Simulation summary

- one adsorbed Ti atom on a (111)-oriented Ag substrate compressed by 1.5% along both in-plane directions: r2SCAN+rVV10 minimum adatom–Ag distance in the ground-state adsorption geometry 2.73 Å, vertical distance above the outermost atom of the clean surface, at the minimum-energy site 2.10 Å, q_Bader at the most stable adsorption site 0.83 e, absolute value of the Hirshfeld-projected spin moment on the adatom, most stable site 2.46 μB, energy cost of moving from the fcc to the hcp hollow -0.003 eV